[DFT (r2SCAN)] SnNbO4 (space group Cm): total magnetic moment per atom = 0.0 μB per atom
[DFT (r2SCAN)] Sc5Mo2 (space group I4/mmm) (remark: the magnetic order is undecided): total magnetic moment per atom = 0.0 μB per atom
[DFT (r2SCAN)] PrY7V8O32 (space group I-4) (remark: 4f moments left out): total magnetic moment per atom = 0.0 μB per atom
[DFT (r2SCAN)] Ga27As25N2 (space group P1): total magnetic moment per atom = 0.0 μB per atom
[DFT (r2SCAN)] LaSeF (lanthanum fluoride selenide) (space group P6_3/mmc): total magnetic moment per atom = 0.0 μB per atom
[r²SCAN+rVV10] In2BiS (space group I41/amd): total magnetic moment per atom = 0.0 μB per atom
[DFT (r2SCAN)] BiInTeO6 (space group P321): total magnetic moment per atom = 0.0 μB per atom
[r²SCANh] DyFeO3 orthoferrite (remark: 4f moments left out): total magnetic moment per atom = 0.0 μB per atom
[DFT (r2SCAN)] Ta6V3Ni3C2 (space group Imm2): total magnetic moment per atom = 0.0 μB per atom
[r²SCAN+rVV10] La2Te2S (space group Cmc21): total magnetic moment per atom = 0.0 μB per atom
[r²SCAN+rVV10] Hg4ZnTeS4 (space group I-4m2): total magnetic moment per atom = 0.0 μB per atom
[hybrid DFT (HSE06)] Ca7Ni12MnO32 (space group Cm) (remark: the magnetic order is undecided): total magnetic moment per atom = 0.1 μB per atom